Simulation summary

| formula | symmetry | method | result |
|---|---|---|---|
| Sc$_{5}$MnRh$_{6}$ | Immm, orthorhombic | r²SCAN | plasma frequency 3.96 eV; rms Fermi velocity 6.42 ×10⁵ m/s; resistivity times mean free path 21.9 ×10⁻¹⁶ Ω m²; lowest plasma frequency 3.82 eV; highest plasma frequency 4.05 eV; resistivity times mean free path along best axis 21.2 ×10⁻¹⁶ Ω m² |
| Na$_{2}$CdIrCl$_{8}$ | P2/m, monoclinic | r²SCAN+rVV10 | mean Bader basin volume (Na) 9.0 Å³; mean Bader basin volume (Cd) 17.4 Å³; mean Bader basin volume (Ir) 14.1 Å³; mean Bader basin volume (Cl) 29.6 Å³ |